Calculated properties

Task: estimate the r2SCAN+rVV10 result for (La,Y):Hf<sub>0.5</sub>Zr<sub>0.5</sub>O<sub>2</sub>, tetragonal P42/nmc, 3.12% La plus 3.12% Y cation-site substitution with compensating vacancies on 1.56% of O sites (zero external stress, random alloy modelled by one Hf<sub>15</sub>Zr<sub>15</sub>LaYO<sub>63</sub> SQS) (remark: the tetragonal cell is distorted, and is tetragonal only on average; the cell is held, and may deform if free).
Answer: average Born effective charge of La 4.22 e, average Born effective charge of Hf 5.26 e, average Born effective charge of Zr 5.37 e, average Born effective charge of Y 4.02 e and average Born effective charge of O -2.66 e

Task: estimate the r2SCAN+rVV10 result for Pca2_1 ZrO<sub>2</sub>:(La,Y) with 6.25% La and 6.25% Y on the cation sublattice and 3.12% charge-compensating V_O on the O sublattice (zero external stress, random alloy modelled by one Zr<sub>28</sub>La<sub>2</sub>Y<sub>2</sub>O<sub>62</sub> SQS) (remark: the polar phase is strongly distorted).
Answer: average Born effective charge of La 4.30 e, average Born effective charge of Zr 5.31 e, average Born effective charge of Y 4.00 e and average Born effective charge of O -2.67 e

Task: estimate the r2SCAN+rVV10 result for (La,Si):Hf<sub>0.5</sub>Zr<sub>0.5</sub>O<sub>2</sub>, tetragonal P42/nmc, 6.25% La plus 3.12% Si cation-site substitution with compensating vacancies on 1.56% of O sites (zero external stress, random alloy modelled by one Zr<sub>15</sub>Hf<sub>14</sub>La<sub>2</sub>SiO<sub>63</sub> SQS) (remark: the tetragonal cell is distorted, and is tetragonal only on average).
Answer: average Born effective charge of La 4.25 e, average Born effective charge of Hf 5.26 e, average Born effective charge of Zr 5.35 e, average Born effective charge of Si 3.77 e and average Born effective charge of O -2.64 e

Task: estimate the r2SCAN+rVV10 result for lanthanum and tantalum co-doped ZrO<sub>2</sub>, monoclinic P21/c polymorph, 3.12% and 3.12% of cation sites respectively (zero external stress, random alloy modelled by one Zr<sub>30</sub>LaTaO<sub>64</sub> SQS).
Answer: average Born effective charge of La 4.33 e, average Born effective charge of Zr 5.31 e, average Born effective charge of Ta 6.32 e and average Born effective charge of O -2.66 e

Q: What does r2SCAN+rVV10 give for tetragonal (P42/nmc) HfO2 with La on 6.25% of the cation sites and Ta on 6.25% of the cation sites (clamped to the polar phase's (001) plane at -2% biaxial strain, in its own lowest orientation, one quasi-random Hf28La2Ta2O64 cell) (remark: the tetragonal cell is distorted, and is tetragonal only on average)?
A: The average Born effective charge of La is 4.26 e, the average Born effective charge of Hf is 5.22 e, the average Born effective charge of Ta is 6.11 e and the average Born effective charge of O is -2.61 e.

Q: What does r2SCAN+rVV10 give for lanthanum and tantalum co-doped Hf<sub>0.5</sub>Zr<sub>0.5</sub>O<sub>2</sub>, monoclinic P21/c polymorph, 3.12% and 3.12% of cation sites respectively (zero external stress, random alloy modelled by one Hf<sub>15</sub>Zr<sub>15</sub>LaTaO<sub>64</sub> SQS)?
A: The average Born effective charge of La is 4.30 e, the average Born effective charge of Hf is 5.20 e, the average Born effective charge of Zr is 5.26 e, the average Born effective charge of Ta is 6.27 e and the average Born effective charge of O is -2.62 e.

Task: estimate the r2SCAN+rVV10 result for HfO<sub>2</sub> (polar orthorhombic Pca2₁) doped with La on 6.25% of the cation sublattice and charge-balanced by vacancies on 1.56% of O sites ((111) film, -2% biaxial strain, one Hf<sub>30</sub>La<sub>2</sub>O<sub>63</sub> SQS).
Answer: average Born effective charge of La 4.32 e, average Born effective charge of Hf 5.18 e and average Born effective charge of O -2.60 e

Task: estimate the r2SCAN+rVV10 result for lanthanum and molybdenum co-doped HfO<sub>2</sub>, monoclinic P21/c polymorph, 6.25% and 3.12% of cation sites respectively (zero external stress, random alloy modelled by one Hf<sub>29</sub>La<sub>2</sub>MoO<sub>64</sub> SQS).
Answer: average Born effective charge of La 4.32 e, average Born effective charge of Hf 5.18 e, average Born effective charge of Mo 6.20 e and average Born effective charge of O -2.58 e

Q: What does r2SCAN+rVV10 give for Hf<sub>0.5</sub>Zr<sub>0.5</sub>O<sub>2</sub> (polar orthorhombic Pca2₁) doped with La on 6.25% of the cation sublattice and charge-balanced by vacancies on 1.56% of O sites ((001) film, -1% biaxial strain, one Hf<sub>15</sub>Zr<sub>15</sub>La<sub>2</sub>O<sub>63</sub> SQS)?
A: The average Born effective charge of La is 4.32 e, the average Born effective charge of Hf is 5.23 e, the average Born effective charge of Zr is 5.30 e and the average Born effective charge of O is -2.64 e.

Q: What does r2SCAN+rVV10 give for (La,Ga):ZrO<sub>2</sub>, tetragonal P42/nmc, 6.25% La plus 6.25% Ga cation-site substitution with compensating vacancies on 3.12% of O sites (zero external stress, random alloy modelled by one Zr<sub>28</sub>La<sub>2</sub>Ga<sub>2</sub>O<sub>62</sub> SQS) (remark: the tetragonal cell is distorted, and is tetragonal only on average)?
A: The average Born effective charge of La is 4.22 e, the average Born effective charge of Zr is 5.35 e, the average Born effective charge of Ga is 3.14 e and the average Born effective charge of O is -2.65 e.

Task: estimate the r2SCAN+rVV10 result for polar orthorhombic (Pca21) Hf0.5Zr0.5O2 with La on 6.25% of the cation sites and Ta on 6.25% of the cation sites ((001) film at 0% biaxial strain, one quasi-random Hf14Zr14La2Ta2O64 cell).
Answer: average Born effective charge of La 4.34 e, average Born effective charge of Hf 5.26 e, average Born effective charge of Zr 5.35 e, average Born effective charge of Ta 6.24 e and average Born effective charge of O -2.65 e

Q: What does r2SCAN+rVV10 give for (La,Ga):Hf<sub>0.5</sub>Zr<sub>0.5</sub>O<sub>2</sub>, tetragonal P42/nmc, 6.25% La plus 6.25% Ga cation-site substitution with compensating vacancies on 3.12% of O sites (zero external stress, random alloy modelled by one Hf<sub>14</sub>Zr<sub>14</sub>La<sub>2</sub>Ga<sub>2</sub>O<sub>62</sub> SQS) (remark: the tetragonal cell is distorted, and is tetragonal only on average; the cell is held, and may deform if free)?
A: The average Born effective charge of La is 4.26 e, the average Born effective charge of Hf is 5.23 e, the average Born effective charge of Zr is 5.30 e, the average Born effective charge of Ga is 3.26 e and the average Born effective charge of O is -2.62 e.

Q: What does r2SCAN+rVV10 give for P42/nmc tetragonal ZrO<sub>2</sub>:(La,F), La on 6.25% of cation sites, F on 3.12% of anion sites (zero external stress, random alloy modelled by one Zr<sub>30</sub>La<sub>2</sub>O<sub>62</sub>F<sub>2</sub> SQS)?
A: The average Born effective charge of La is 4.25 e, the average Born effective charge of Zr is 5.41 e, the average Born effective charge of O is -2.71 e and the average Born effective charge of F is -1.58 e.

Task: estimate the r2SCAN+rVV10 result for tetragonal (P42/nmc) HfO2 with La on 6.25% of the cation sites and Nb on 6.25% of the cation sites (clamped to the polar phase's (001) plane at -2% biaxial strain, in its own lowest orientation, one quasi-random Hf28La2Nb2O64 cell) (remark: the tetragonal cell is distorted, and is tetragonal only on average).
Answer: average Born effective charge of La 4.27 e, average Born effective charge of Hf 5.23 e, average Born effective charge of Nb 6.06 e and average Born effective charge of O -2.61 e

Q: What does r2SCAN+rVV10 give for monoclinic (P21/c) ZrO2 with La on 3.12% of the cation sites and F on 1.56% of the anion sites (stress-free, one quasi-random Zr31LaO63F cell)?
A: The average Born effective charge of La is 4.41 e, the average Born effective charge of Zr is 5.29 e, the average Born effective charge of O is -2.65 e and the average Born effective charge of F is -1.58 e.

Q: What does r2SCAN+rVV10 give for tetragonal (P42/nmc) ZrO2 with La on 6.25% of the cation sites and compensating vacancies on 1.56% of the O sites (clamped to the polar phase's (001) plane at -3% biaxial strain, in its own lowest orientation, one quasi-random Zr30La2O63 cell)?
A: The average Born effective charge of La is 4.30 e, the average Born effective charge of Zr is 5.42 e and the average Born effective charge of O is -2.72 e.

Task: estimate the r2SCAN+rVV10 result for lanthanum and molybdenum co-doped ZrO<sub>2</sub>, monoclinic P21/c polymorph, 6.25% and 3.12% of cation sites respectively (zero external stress, random alloy modelled by one Zr<sub>29</sub>La<sub>2</sub>MoO<sub>64</sub> SQS).
Answer: average Born effective charge of La 4.35 e, average Born effective charge of Zr 5.34 e, average Born effective charge of Mo 6.34 e and average Born effective charge of O -2.65 e

Q: What does r2SCAN+rVV10 give for La/Nb co-substituted Pca2₁ HfO<sub>2</sub> (La on 6.25% of cation sites, Nb on 6.25% of cation sites) (zero external stress, random alloy modelled by one Hf<sub>28</sub>La<sub>2</sub>Nb<sub>2</sub>O<sub>64</sub> SQS)?
A: The average Born effective charge of La is 4.34 e, the average Born effective charge of Hf is 5.24 e, the average Born effective charge of Nb is 6.17 e and the average Born effective charge of O is -2.62 e.

Task: estimate the r2SCAN+rVV10 result for tetragonal (P42/nmc) Hf0.5Zr0.5O2 with La on 12.5% of the cation sites and compensating vacancies on 3.12% of the O sites (clamped to the polar phase's (111) plane at -2% biaxial strain, in its own lowest orientation, one quasi-random Hf14Zr14La4O62 cell) (remark: the tetragonal cell is distorted, and is tetragonal only on average).
Answer: average Born effective charge of La 4.23 e, average Born effective charge of Hf 5.23 e, average Born effective charge of Zr 5.35 e and average Born effective charge of O -2.66 e

Q: What does r2SCAN+rVV10 give for tetragonal (P42/nmc) ZrO2 with La on 12.5% of the cation sites and Ta on 12.5% of the cation sites (stress-free, one quasi-random Zr24La4Ta4O64 cell) (remark: the tetragonal cell is distorted, and is tetragonal only on average)?
A: The average Born effective charge of La is 4.30 e, the average Born effective charge of Zr is 5.45 e, the average Born effective charge of Ta is 6.06 e and the average Born effective charge of O is -2.69 e.

Q: What does r2SCAN+rVV10 give for the polar Pca2₁ phase of ZrO<sub>2</sub> with 3.12 cat.% La and Cl on 1.56% of anion sites (zero external stress, random alloy modelled by one Zr<sub>31</sub>LaO<sub>63</sub>Cl SQS)?
A: The average Born effective charge of La is 4.34 e, the average Born effective charge of Zr is 5.36 e, the average Born effective charge of O is -2.69 e and the average Born effective charge of Cl is -1.16 e.

Q: What does r2SCAN+rVV10 give for polar orthorhombic HfO<sub>2</sub> doped with 6.25% La (cation-site basis) with both compensating (1.56%) and uncompensated (3.12%) vacancies on the O sites (zero external stress, random alloy modelled by one Hf<sub>30</sub>La<sub>2</sub>O<sub>61</sub> SQS)?
A: The average Born effective charge of La is 4.02 e, the average Born effective charge of Hf is 5.12 e and the average Born effective charge of O is -2.65 e.

Task: estimate the r2SCAN+rVV10 result for lanthanum and niobium co-doped ZrO<sub>2</sub>, monoclinic P21/c polymorph, 3.12% and 3.12% of cation sites respectively (zero external stress, random alloy modelled by one Zr<sub>30</sub>LaNbO<sub>64</sub> SQS).
Answer: average Born effective charge of La 4.33 e, average Born effective charge of Zr 5.32 e, average Born effective charge of Nb 6.28 e and average Born effective charge of O -2.66 e

Task: estimate the r2SCAN+rVV10 result for (La,Si):HfO<sub>2</sub>, tetragonal P42/nmc, 6.25% La plus 3.12% Si cation-site substitution with compensating vacancies on 1.56% of O sites (zero external stress, random alloy modelled by one Hf<sub>29</sub>La<sub>2</sub>SiO<sub>63</sub> SQS) (remark: the tetragonal cell is distorted, and is tetragonal only on average; the cell is held, and may deform if free).
Answer: average Born effective charge of La 4.26 e, average Born effective charge of Hf 5.21 e, average Born effective charge of Si 3.70 e and average Born effective charge of O -2.59 e

Task: estimate the r2SCAN+rVV10 result for tetragonal (P42/nmc) Hf0.5Zr0.5O2 with La on 12.5% of the cation sites and compensating vacancies on 3.12% of the O sites (stress-free, one quasi-random Hf14Zr14La4O62 cell) (remark: the tetragonal cell is distorted, and is tetragonal only on average).
Answer: average Born effective charge of La 4.22 e, average Born effective charge of Hf 5.23 e, average Born effective charge of Zr 5.37 e and average Born effective charge of O -2.67 e

Q: What does r2SCAN+rVV10 give for monoclinic (P21/c) HfO2 with La on 9.38% of the cation sites and P on 9.38% of the cation sites (stress-free, one quasi-random Hf26La3P3O64 cell)?
A: The average Born effective charge of La is 4.28 e, the average Born effective charge of Hf is 5.11 e, the average Born effective charge of P is 4.05 e and the average Born effective charge of O is -2.47 e.

Q: What does r2SCAN+rVV10 give for La/W co-substituted Pca2₁ Hf<sub>0.5</sub>Zr<sub>0.5</sub>O<sub>2</sub> (La on 12.5% of cation sites, W on 6.25% of cation sites) (zero external stress, random alloy modelled by one Hf<sub>13</sub>Zr<sub>13</sub>La<sub>4</sub>W<sub>2</sub>O<sub>64</sub> SQS)?
A: The average Born effective charge of La is 4.35 e, the average Born effective charge of Hf is 5.29 e, the average Born effective charge of Zr is 5.34 e, the average Born effective charge of W is 6.47 e and the average Born effective charge of O is -2.63 e.

Q: What does r2SCAN+rVV10 give for polar orthorhombic HfO<sub>2</sub> doped with 6.25% La (cation-site basis) with both compensating (1.56%) and uncompensated (1.56%) vacancies on the O sites (zero external stress, random alloy modelled by one Hf<sub>30</sub>La<sub>2</sub>O<sub>62</sub> SQS)?
A: The average Born effective charge of La is 3.95 e, the average Born effective charge of Hf is 5.17 e and the average Born effective charge of O is -2.63 e.

Task: estimate the r2SCAN+rVV10 result for monoclinic (P21/c) ZrO2 with La on 12.5% of the cation sites and compensating vacancies on 3.12% of the O sites, with the dopants filling adjacent cation planes in turn, normal to the polar phase's a axis (σ = 0, Zr<sub>28</sub>La<sub>4</sub>O<sub>62</sub> supercell).
Answer: average Born effective charge of La 4.25 e, average Born effective charge of Zr 5.26 e and average Born effective charge of O -2.65 e

Task: estimate the r2SCAN+rVV10 result for monoclinic (P21/c) HfO2 with La on 12.5% of the cation sites and Ta on 12.5% of the cation sites (stress-free, one quasi-random Hf24La4Ta4O64 cell).
Answer: average Born effective charge of La 4.29 e, average Born effective charge of Hf 5.20 e, average Born effective charge of Ta 6.23 e and average Born effective charge of O -2.61 e